| crystal | symmetry | functional | result |
|---|---|---|---|
| La4Si3 | No. 220 | PBEsol | mean linear thermal expansion coefficient at 300 K (full QHA, PBEsol) 10.0 10⁻⁶/K; PBEsol percentage of the other modes' thermal expansion cancelled at 300 K by phonons that stiffen on expansion 0.0 % |
| La2ThPb | No. 123 | PBEsol | theoretical density 9.83 g/cm³; total density of states (TDOS) at E_F 1.07 per eV per atom |
| ZrNbS4 | P2/m | r²SCAN | net magnetic moment μ 0.0 μ_B/atom |
| NiGaAl | F-43m | r²SCAN | planar-surface α_s 26 %; −ε_1/ε_2 at 633 nm 1.15; optical reflectivity at a wavelength of 633 nm 67 %; visible light transmission (VLT) at 10 nm film thickness 47 % |